Simulation summary

Compound; Symmetry; Method; avg. Bader charge (Sm) [e]; avg. Bader charge (Pd) [e]; avg. Bader charge (P) [e]
hexagonal PdSmP; P63/mmc; r2SCAN; 1.71; -0.67; -1.04